First-principles data

DFT (r2SCAN) gives the point defect F(i) in cubic Pd (Fm-3m) (most stable site, F next to 4 Pd) (remark: run without spin, though r2SCAN would give the crystal moments) a closest F-Pd contact of 2.06 Å and a F offset from the nearest ideal Pd position of 1.69 Å.

ωB97X-D3(BJ) predicts that gaseous Ta(CH3O)2F3 has a molecular dipole moment of 3.81 D.

HSEsol predicts that the point defect La(Al) in alpha-Al2O3 (in its lowest form at each charge) (remark: the supercell may bias an open shell's anisotropy; not checked against measurements) has a dE_f/dε_∥ ((001) biaxial strain, tension positive, charge state +2, E_F = E_VBM) of -376 meV/%, a rate of change of the formation energy with uniaxial-stress tensile strain along [100], q = +2, Fermi energy at the valence band edge, lowest value over orientations of -153 meV/% and a max ∂E_form/∂ε for [100] uniaxial stress, tension positive, maximum taken over orientations, charge state q = +2, ε_F = VBM of -98 meV/%.

PBEsol on r²SCAN geometries predicts that one impact of a neutral 50 eV Kr atom on bare monoclinic HfO2(-111) (incident along the normal, on a line that passes 0.80 Å from O 1.2 Å below the top and 1.59 Å from Hf 1.2 Å below the top, slab at 0 K) (remark: not checked against measurements; one trajectory, not a mean) has an E_final − E_initial (relaxed slab + outgoing species at rest vs. untouched slab + free projectile) of 5.65 eV.

DFT (PBEsol) predicts that randomly placed Cu atoms on Ta sites in Ta (Im-3m) (6.0 per 100 lattice sites) has a typical Cu–Cu NN distance of 3.62 Å, a typical separation of Cu from its nearest Ta neighbour of 2.76 Å and a typical Ta–Ta NN distance of 2.80 Å.

G0W0 from r²SCAN + r²SCAN relaxation energies predicts that the point defect Ru(Zn) in zincite (ZnO) (remark: less sure for a partly filled d or f shell; an unsure finite-size correction; the host's gap may be too narrow; not converged with the cell's size; not checked against measurements) has a (+3/+2) defect level above the top of the valence band of 0.53 eV.

r²SCAN with semicore states gives an O atom (bonded to 2 In and 1 Ga at 1.80 to 2.26 Å) in amorphous phase of In-Ga-Zn-O with 3:2:1 cation stoichiometry (defect-free, quenched sample 6) (remark: such values missed their lab check; a learned potential made the glass) an electric quadrupole coupling constant C_Q of the O-17 nucleus of 5.33 MHz.

r²SCAN on HSE06 geometries predicts that the La(Hf)–La(Hf) center in hafnon (HfSiO4) (charge 0, spin 1, about C1 symmetry, nucleus: Si with 4 O at 1.59 to 1.65 Å, 1.65 Å from the atom with the most spin) (remark: the defect's images may have set the spin's place; the isotropic part lacks core polarization) has an A_iso(²⁹Si) of 12.2 MHz and an anisotropic ²⁹Si hyperfine constant b (A∥ = a + 2b) of -0.35 MHz.